Simulation summary

[r2SCAN meta-GGA] Ni5Ge3 (nickel germanide) (R-3m): heat of formation = -0.11 eV atom⁻¹
[r2SCAN meta-GGA] intermetallic NbCoRu (P6_3/mmc): heat of formation = -0.17 eV atom⁻¹
[HSE06 hybrid DFT] Ga3BO6 (Pnma): calculated E_g (direct) = 5.01 eV, calculated band gap in the presence of spin-orbit coupling = 4.92 eV
[r2SCAN meta-GGA] ScTaN (P4/nmm): K_0 = 202 GPa